## cubic caesium antimonide, +1.6% biaxial strain in the (110) plane
PET-OMAD-S (machine-learned potential) results
E_strained − E_unstrained: 0.766 meV/atom
average in-plane stress (σxx + σyy)/2 (tensile > 0): 0.181 GPa

## CuPt-ordered In0.5Ga0.5Sb, -2.4% biaxial strain in the (0001) plane
DFT-PBE results
E_strained − E_unstrained: 12.15 meV/atom
average in-plane stress (σxx + σyy)/2 (tensile > 0): -2.355 GPa

## ordered W0.75Mo0.25O3 [Pmm2], -2.4% biaxial strain in the (001) plane, other dimensions held
MACE-MPA-0 (machine-learned potential) results
E_strained − E_unstrained: 25.89 meV/atom
average in-plane stress (σxx + σyy)/2 (tensile > 0): -12.35 GPa

## PbSn4Te5 [I4/mmm], +1% uniaxial strain along [100]
PET-MAD-S 1.6 (machine-learned potential) results
E_strained − E_unstrained: 0.378 meV/atom
uniaxial normal stress (compression negative): 0.361 GPa

## C7GeSi8 [Pm], -1.2% uniaxial strain along [001]
PET-OMAD-S (machine-learned potential) results
E_strained − E_unstrained: 1.924 meV/atom
uniaxial normal stress (compression negative): -4.579 GPa

## layered alpha-lithium aluminum oxide, -0.5% biaxial strain in the (11-20) plane
DFT (LDA) results
E_strained − E_unstrained: 0.596 meV/atom
average in-plane stress (σxx + σyy)/2 (tensile > 0): -1.920 GPa

## AlCu2O4Sc [C2/m], +0.5% biaxial strain in the (001) plane
DFT-PBEsol results
E_strained − E_unstrained: 0.473 meV/atom
average in-plane stress (σxx + σyy)/2 (tensile > 0): 1.592 GPa

## PbCl2, sheet, +1.5% biaxial strain in its plane
WC results
E_strained − E_unstrained: 1.579 meV/atom
mean normal membrane stress (tension positive): 0.315 N/m

## AuInSn2 [P4mm], +1.5% biaxial strain in the (001) plane, other dimensions held
DFT-PBEsol results
remark: doubtful
E_strained − E_unstrained: 4.560 meV/atom

## CFKO3Sr [P-6m2], +3% uniaxial strain along [0001]
DFT-PBEsol results
E_strained − E_unstrained: 3.650 meV/atom
uniaxial normal stress (compression negative): 2.589 GPa

## BiSbTe3, 2D slab, +1% biaxial strain in its plane
PET-MAD-S 1.6 (machine-learned potential) results
E_strained − E_unstrained: 1.234 meV/atom
mean normal membrane stress (tension positive): 0.601 N/m

## LiNbO3 [C2/m], -0.5% uniaxial strain along [010]
r²SCAN+rVV10 results
E_strained − E_unstrained: 0.147 meV/atom
uniaxial normal stress (compression negative): -0.803 GPa

## In2GeSiO7 [Cm], -1% biaxial strain in the (001) plane
DFT-PBEsol results
E_strained − E_unstrained: 1.413 meV/atom
average in-plane stress (σxx + σyy)/2 (tensile > 0): -1.538 GPa

## Pt2Si [I4/mmm], +2.4% biaxial strain in the (110) plane
PET-MAD-S 1.6 (machine-learned potential) results
remark: doubtful
E_strained − E_unstrained: 13.28 meV/atom
average in-plane stress (σxx + σyy)/2 (tensile > 0): 6.041 GPa

## BiSb3Se6, 2D slab, +2.25% biaxial strain in its plane
DFT-PBEsol results
E_strained − E_unstrained: 7.362 meV/atom
mean normal membrane stress (tension positive): 1.792 N/m

## VReS4, sheet, -2% biaxial strain in its plane
DFT-r2SCAN results
E_strained − E_unstrained: 13.10 meV/atom
mean normal membrane stress (tension positive): -3.749 N/m